Compound  Symmetry  Theory  Result
orthorhombic LiMnHfS₄  #74  DFT-r2SCAN  nearest neighbours (Li–S) 2.37 Å; nearest neighbours (Mn–S) 2.40 Å; nearest neighbours (Hf–S) 2.52 Å
orthorhombic Ni₅Pt₆Sb  #71  DFT-r2SCAN  nearest neighbours (Ni–Pt) 2.58 Å; nearest neighbours (Pt–Sb) 2.71 Å
hexagonal Cs₃W₂Cl₉  #194  r²SCAN+U+rVV10  nearest neighbours (W–Cl) 2.41 Å; nearest neighbours (Cs–Cl) 3.57 Å
orthorhombic DyIrGe  #62  DFT-r2SCAN  nearest neighbours (Ir–Ge) 2.54 Å; nearest neighbours (Dy–Ge) 2.97 Å
Zr2IrAu  Amm2  DFT-r2SCAN  nearest neighbours (Zr–Ir) 2.69 Å; nearest neighbours (Zr–Au) 2.83 Å
monoclinic BaNb₂O₆  #12  DFT-r2SCAN  nearest neighbours (Nb–O) 1.81 Å; nearest neighbours (Ba–O) 2.66 Å
tetragonal Rb₂RaBr₄  #122  r²SCAN+rVV10  nearest neighbours (Ra–Br) 3.35 Å; nearest neighbours (Rb–Br) 3.39 Å
trigonal CdInPuBr₆  #163  r²SCAN+U  nearest neighbours (Cd–Br) 2.80 Å; nearest neighbours (Pu–Br) 2.90 Å; nearest neighbours (In–Br) 3.29 Å
CuMnAm2O6  P21/c  r²SCAN+U  nearest neighbours (Mn–O) 1.90 Å; nearest neighbours (Cu–O) 1.95 Å; nearest neighbours (Am–O) 2.29 Å
orthorhombic RaBeCl₄  #52  r²SCAN+rVV10  nearest neighbours (Be–Cl) 2.02 Å; nearest neighbours (Ra–Cl) 3.22 Å
hexagonal Ba₂Pd  #186  r²SCAN+rVV10  nearest neighbours (Ba–Pd) 3.14 Å
monoclinic KEu(SO₄)₂·H₂O  #14  DFT-r2SCAN  nearest neighbours (H–O) 0.97 Å; nearest neighbours (S–O) 1.46 Å; nearest neighbours (Eu–O) 2.36 Å; nearest neighbours (K–O) 2.74 Å
C12H4N2S2  P-1  r²SCAN+rVV10  nearest neighbours (C–H) 1.08 Å; nearest neighbours (C–N) 1.16 Å; nearest neighbours (C–C) 1.37 Å; nearest neighbours (C–S) 1.69 Å
PbUBr6  C2/c  r²SCAN+rVV10  nearest neighbours (U–Br) 2.77 Å; nearest neighbours (Pb–Br) 2.98 Å
ScCo3GeC  P6/mmm  DFT-r2SCAN  nearest neighbours (Co–C) 1.92 Å; nearest neighbours (Co–Ge) 2.40 Å; nearest neighbours (Sc–Co) 2.80 Å; nearest neighbours (Sc–Ge) 2.88 Å
monoclinic W₂O₃(PO₄)₂  #11  DFT-r2SCAN  nearest neighbours (P–O) 1.50 Å; nearest neighbours (W–O) 1.69 Å